Calculated properties

r²SCAN+rVV10 predicts that the etch step *Zn + *OH + HF(g) + H2O(g) → *Zn-F + H2O(g) + H2O(g) (HF turning OH into H2O, with H2O as the proton's relay) on hydroxylated wurtzite ZnO(10-10), with 3.0 terminal OH, 3.0 bridging OH and 3.0 H2O per nm² (1.34 nm² surface cell) (remark: charges from the smooth valence density) has a Bader charge of the reacting Zn atom at the transition state of 1.32 e and a Bader charge of the reacting F atom at the transition state of -0.81 e.